Formula & Case & Functional & Remark & Result \\
\hline
a Si dangling bond (backed by three C) with Sb in place of the Si near the interface of SiO2 on the polar faces of 4H-SiC & 0.8 Å into the 4H-SiC from interface 1, the Si face, (0001), of 4H-SiC against SiO2 & HISS & one site in one model; not checked against measurements & passivation reaction energy (negative if exothermic) exchanging atoms with rhombohedral Sb and Si (Fermi level at mid-gap of 4H-SiC) 1.08 eV \\
Si dangling bond (backed by three O) with Sb in place of the Si near the interface of SiO2 on Si(001) & 3.1 Å from interface 1 on the amorphous SiO$_{2}$ side & r2SCAN & one site in one model; not checked against measurements & passivation reaction energy (negative if exothermic) exchanging atoms with rhombohedral Sb and Si (Fermi level at mid-gap of Si) 1.33 eV \\
near-interface Sb_Si defect on a Si DB site (three N neighbors) in the SiO$_{2}$/Si$_{3}$N$_{4}$ stack & 6.8 Å from interface 1 on the amorphous Si$_{3}$N$_{4}$ side & r2SCAN & one site in one model; not checked against measurements & passivation reaction energy (negative if exothermic) exchanging atoms with rhombohedral Sb and Si (Fermi level at mid-gap of amorphous Si3N4) 2.85 eV \\